Calculated properties

r²SCAN+rVV10 gives tantalum triselenide (TaSe3) (P21/m, monoclinic) a mean Bader charge (Ta) of 1.81 e and a mean Bader charge (Se) of -0.60 e.
DFT-r2SCAN gives MgMnPt2 (I4/mmm, tetragonal) a mean Bader charge (Mg) of 1.63 e, a mean Bader charge (Mn) of 0.93 e and a mean Bader charge (Pt) of -1.28 e.
DFT-r2SCAN predicts that Hf3S4 (Cmmm, orthorhombic) has a mean Bader charge (Hf) of 1.89 e and a mean Bader charge (S) of -1.42 e.
DFT-r2SCAN gives Sr3AlGe3 (C2/m, monoclinic) a mean Bader charge (Sr) of 1.31 e, a mean Bader charge (Al) of 1.11 e and a mean Bader charge (Ge) of -1.68 e.